Computed values

When the reaction Ir(EtCp)(chd)* + O* → Ir(cyclo[CH2CHCHCHCHCH])(EtCp)* + OH* on Ir(211) precovered with 7.7 O per nm² (1.82 nm² cell, chd: 1,3-cyclohexadiene) is calculated with harmonic transition-state theory on r2SCAN+rVV10//rev-vdW-DF2 (remark: the same calculation in rev-vdW-DF2 missed its lab check on clean surfaces' barriers; an adsorbate's ring lies on the surface, and has nearly left its metal; may be too fast, as any rise to the separated fragments isn't counted), the log10 of the forward rate constant in s⁻¹ (200 °C, per site at unit coverages) is -5.1, the log10 of the forward rate constant in s⁻¹ (300 °C, per site at unit coverages) is -1.9 and the log10 of the forward rate constant in s⁻¹ (400 °C, per site at unit coverages) is 0.3.